Sn2Pb3Si3 (Cmm2) (-0.5% biaxial strain in the (001) plane) was studied in r²SCAN+rVV10, where its electronic DOS in a window of about ±0.2 eV centered on the Fermi energy equals 0.129 states/eV per atom.
RePd2 (Cmcm) (on the lattice of ReNi2) was studied in r2SCAN, where its electronic DOS in a window of about ±0.2 eV centered on the Fermi energy equals 0.533 states/eV per atom.
Within PBEsol, AuNbTiZr (P4mm) is found to have an electronic DOS in a window of about ±0.2 eV centered on the Fermi energy of 1.033 states/eV per atom, an arithmetic mean of the Voigt and Reuss shear moduli of 43.55 GPa, a VRH Young's modulus of 118.8 GPa, an elastic stiffness c11 of 181.0 GPa, an elastic stiffness c12 of 138.9 GPa and an elastic stiffness c13 of 121.7 GPa.
NbV₄Ge₄ (I4/m) was studied in rMGGAC, where its electronic DOS in a window of about ±0.2 eV centered on the Fermi energy equals 0.751 states/eV per atom.